Calculated properties

r²SCAN on r²SCAN+rVV10 geometries predicts that a substrate-free HfO2 film 6 cation layers thick, cut parallel to the (101) plane of the tetragonal P42/nmc crystal (indexed on a 3.6 × 3.6 × 5.2 Å cell, bare, doped with 1 Nb for Hf and 1 N for O per 45 Å² cell, dopants in the second cation layer) (remark: the same calculation in r2SCAN+rVV10 missed its lab check; the doped film is only metastable; the doped film is only metastable with the dopants in the middle) has a segregation energy from the film's middle (negative if favorable) of -0.149 eV per Nb.